compound & system & method & remark & lattice thermal conductivity κ$_{L}$ at 200 K [W m-1 K-1] & lattice thermal conductivity κ$_{L}$ at 400 K [W m-1 K-1] & lattice thermal conductivity κ$_{L}$ at 600 K [W m-1 K-1] \\
\hline
3C-SiC & substitutional Fe impurity at the C site (FeC), neutral, Fe relaxed off the site, like an interstitial beside a vacancy, 1e20 defects/cm³ & HSE06 (partly with r2SCAN force constants) + T-matrix and Boltzmann transport & the same calculation in r2SCAN missed its lab check; may not be converged in the phonon mesh; from a small supercell, whose images affect the defect strongly & 250 & 152 & 113 \\